First-principles data

tetragonal W5Si3 (100) on cubic CaO (100)
functional: r2SCAN+rVV10
shortest distance across the interface: 2.06 angstrom
interfacial dipole shift: 2.63 eV

cubic TbHg (100)/monoclinic Ga2O3 (100) interface
functional: r2SCAN+rVV10 with HSE06 band edges
remark: this method failed a lab check: a barrier's change between two metals on one substrate; 4f levels left out
Schottky barrier height for electrons: -0.0197 eV
Schottky barrier height for holes: 4.19 eV

cubic BaSnO3 (100) on hexagonal InGaO3 (11-20)
functional: r2SCAN+rVV10
work of separation per unit area: 2.06 J/m2
shortest distance across the interface: 1.92 angstrom
interfacial dipole shift: -0.397 eV

marcasite-type NiSb2 (010) on monoclinic Cu2SiSe3 (010)
functional: r2SCAN+rVV10
remark: this method failed a lab check: work of separation
work of separation per unit area: 1.13 J/m2

Pnma LaRhO3(001) on P-4m2 AlInP2(112) [zincblende (110)], fit 2
functional: r2SCAN+rVV10 with HSE06 band edges
valence band offset ΔE_v (positive if lower in the substrate): -0.588 eV
conduction band offset ΔE_c (positive if lower in the substrate): -0.629 eV

cubic Li2Te (110) on tetragonal SnO2 (110), fit 4
functional: r2SCAN+rVV10
work of separation per unit area: 1.39 J/m2
shortest distance across the interface: 1.94 angstrom
interfacial dipole shift: -1.24 eV

rhombohedral FeBO3 (0001) on cubic K2Se (111)
functional: r2SCAN+rVV10
work of separation per unit area: 0.547 J/m2
shortest distance across the interface: 2.60 angstrom
interfacial dipole shift: 2.95 eV

fcc Al (100) on antiperovskite Ti3InN (100)
functional: r2SCAN+rVV10
work of separation per unit area: 2.98 J/m2
shortest distance across the interface: 2.06 angstrom
work function of the film minus that of the substrate: 0.678 eV

Fm-3m BaO(100) on Pnma CaMnO3(010)
functional: r2SCAN+rVV10
work of separation per unit area: 3.03 J/m2
shortest distance across the interface: 1.94 angstrom
interfacial dipole shift: -3.99 eV

fcc Al (110)/tetragonal ZnCN2 (110) interface
functional: r2SCAN+rVV10 with HSE06 band edges
remark: this method failed a lab check: a barrier's change between two metals on one substrate
Schottky barrier height for electrons: 2.42 eV
Schottky barrier height for holes: 2.50 eV

hexagonal Nb3Te4 (10-10)/tetragonal HgCdTe2 (100) [zincblende (110)] interface
functional: r2SCAN+rVV10 with HSE06 band edges
remark: this method failed a lab check: a barrier's change between two metals on one substrate
Schottky barrier height for electrons: 0.271 eV
Schottky barrier height for holes: 0.161 eV

tetragonal TaTe4 (110) on tetragonal Ca2ZnN2 (110)
functional: r2SCAN+rVV10
shortest distance across the interface: 2.25 angstrom
interfacial dipole shift: 0.691 eV

tetragonal SnO (001) grown on orthorhombic CaMnO3 (010)
functional: r2SCAN+rVV10 with HSE06 band edges
valence band offset ΔE_v (positive if lower in the substrate): 1.56 eV
conduction band offset ΔE_c (positive if lower in the substrate): -0.106 eV

LaOI on MoTeSe
functional: HSE06 with r2SCAN's spin-orbit shift
calculated E_g(bottom layer): 1.59 eV
calculated E_g(top layer): 4.50 eV

orthorhombic AlInN2 (010) [wurtzite (10-10)] grown on orthorhombic LaCrO3 (110)
functional: r2SCAN+rVV10 with HSE06 band edges
valence band offset ΔE_v (positive if lower in the substrate): 0.650 eV
conduction band offset ΔE_c (positive if lower in the substrate): -1.24 eV

Fm-3m Al(110) on I4/mcm Hf2Ge(211)
functional: r2SCAN+rVV10
work of separation per unit area: 2.53 J/m2
shortest distance across the interface: 2.51 angstrom
work function of the film minus that of the substrate: -0.0995 eV

orthorhombic KAs (010) grown on zircon-type ZrSiO4 (100)
functional: r2SCAN+rVV10 with HSE06 band edges
valence band offset ΔE_v (positive if lower in the substrate): 4.87 eV
conduction band offset ΔE_c (positive if lower in the substrate): -0.275 eV

A15 Mo3Al (space group Pm-3n)
functional: DFT-r2SCAN
shear modulus μ: 130 GPa
Young's modulus of elasticity: 330 GPa

fcc Au (111) on tetragonal TlInSe2 (110)
functional: r2SCAN+rVV10
remark: this method failed a lab check: work of separation
work of separation per unit area: 0.572 J/m2

cubic CoAl (110) on chalcopyrite CuAlTe2 (110)
functional: r2SCAN+rVV10
shortest distance across the interface: 2.27 angstrom
interfacial dipole shift: 0.483 eV

Pd(001) on HfO2(110) (polar orthorhombic hafnia structure)
functional: r2SCAN+rVV10 with HSE06 band edges
Schottky barrier height for electrons: 3.49 eV

C2/m Pt3Si(110) on I-42d CuBS2(101)
functional: r2SCAN+rVV10 with HSE06 band edges
remark: this method failed a lab check: a barrier's change between two metals on one substrate
Schottky barrier height for electrons: 1.84 eV
Schottky barrier height for holes: 0.894 eV

vertical WTeSe/ZrSSe heterostructure of monolayers
functional: r2SCAN+rVV10
interfacial binding energy (E_b): 15.7 meV/Å^2
separation between the two sheets: 3.48 angstrom
dipole-induced potential step at the interface: -0.105 eV

orthorhombic SrZrO3 (101) grown on cubic Ge (100), fit 3
functional: r2SCAN+rVV10 with HSE06 band edges
valence band offset ΔE_v (positive if lower in the substrate): -3.31 eV
conduction band offset ΔE_c (positive if lower in the substrate): 1.32 eV

YMnSi (space group P4/nmm)
functional: DFT-r2SCAN
compression modulus: 86 GPa

Al3Sc (111)–MgF2 (110) interface
functional: r2SCAN+rVV10 with HSE06 band edges
Schottky barrier height for electrons: 2.26 eV

C15 YRh2 (111)/trigonal CaMg2N2 (0001) interface
functional: r2SCAN+rVV10 with HSE06 band edges
remark: this method failed a lab check: a barrier's change between two metals on one substrate
Schottky barrier height for electrons: 1.71 eV
Schottky barrier height for holes: 1.60 eV

tetragonal Ba2ZrO4 (001) on cubic GaAs (100), fit 2
functional: r2SCAN+rVV10
work of separation per unit area: 1.05 J/m2
shortest distance across the interface: 1.92 angstrom
interfacial dipole shift: -3.46 eV

tetragonal SrO2 (001) on rhombohedral Sb2Te2Se (0001)
functional: r2SCAN+rVV10
work of separation per unit area: 0.349 J/m2
shortest distance across the interface: 3.33 angstrom
interfacial dipole shift: -0.00479 eV

AlB2-type YSi2 (10-10) on cubic SnF3 (100), fit 2
functional: r2SCAN+rVV10
shortest distance across the interface: 2.27 angstrom
interfacial dipole shift: -0.448 eV

YSi in contact with Ge (110)
functional: DFT-r2SCAN
specific interfacial energy: -0.809 J/m2

monolayer MoSSe (Se side down) on Au(110)
functional: r2SCAN+rVV10 with HSE06 band edges
remark: this method failed a lab check: a barrier's change between two contacts, against spectra
Schottky barrier height for electrons: 0.740 eV
Schottky barrier height for holes: 1.21 eV